When the (112) surface of Na4AuBi [I41/amd] is calculated with r2SCAN meta-GGA, the surface energy is 0.2 J/m².
We ran r2SCAN meta-GGA on the (110) surface plane of Ta-Mo compound TaMo3 [P4/mmm, tetragonal] and found that its surface energy is 3.0 J/m².
When the (2-1-13) surface plane of Ti10Ta5C12 (titanium tantalum carbide) [P31m, trigonal] is calculated with r2SCAN meta-GGA, the surface energy is 2.1 J/m².
When the (02-21) surface plane of Os4AlSi3 (osmium aluminum silicide) [R3, rhombohedral] is calculated with r2SCAN meta-GGA, the surface energy is 2.5 J/m².
When the (20-23) surface plane of Ca3Mg6Ge2Si3 [P6_3/m, hexagonal] is calculated with r2SCAN meta-GGA (remark: perhaps lowered by a distortion), the surface energy is 1.0 J/m².
We ran r2SCAN meta-GGA on the (11-21) surface plane of V3WN4 (vanadium tungsten nitride) [P-6m2, hexagonal] and found that its surface energy is 3.0 J/m².
When the (01-1) surface plane of C2H6B2F2 [P-1, triclinic] is calculated with r2SCAN+D4, the surface energy is 0.1 J/m².
We ran r2SCAN+rVV10 on the (01-1) surface plane of Sb8Se9S3 [P-1, triclinic] and found that its surface energy is 0.3 J/m².
When the (10-1) surface plane of Cs2MgTiTe4 (cesium magnesium titanium telluride) [C2/c, monoclinic] is calculated with r2SCAN+rVV10, the surface energy is 0.2 J/m².
We ran r2SCAN meta-GGA on the (121) surface plane of AgBeAuSiTe4 [I-4, tetragonal] (remark: may be polar) and found that its surface energy is 0.3 J/m².
When the (01-12) surface plane of Ag2RhIrS4 (silver rhodium iridium sulfide) [P-3m1, trigonal] is calculated with r2SCAN meta-GGA, the surface energy is 0.9 J/m².
When the (101) surface of Na5Mn2AlF12 [P-1] is calculated with r2SCAN meta-GGA, the surface energy is 0.5 J/m².